a-Al2O3/a-InGaZnO4 interface with a nearby oxygen vacancy (2.4 Å into the amorphous InGaZnO4 from interface 1, total charge 0, reaction: the O vacancy + H2 → 2 H on its cations) was studied in r²SCAN (remark: one path at one site in one model; the H2 is bound to the site; may include a change elsewhere in the stack; not checked against measurements), where its energy of the transition state relative to the neutral site alone and H2 in the gas equals 1.04 eV and its energy of the final state relative to the neutral site alone and H2 in the gas equals -0.47 eV.